amorphous InGaZnO4 of low density (5.24 g/cm³), In atom (bonded to 5 O; 3.98 Å from the defect) at an O vacancy (charge +2; the missing O was bonded to 1 Ga and 2 Zn; nearest metals Zn at 1.9 Å, Zn at 2.0 Å, Ga at 2.2 Å, Zn at 3.3 Å and Ga at 3.5 Å) by HSE06 on r2SCAN geometries (remark: such values missed their lab check, which had only other elements; a learned potential made the glass) -> ¹¹⁵In C_Q -162 MHz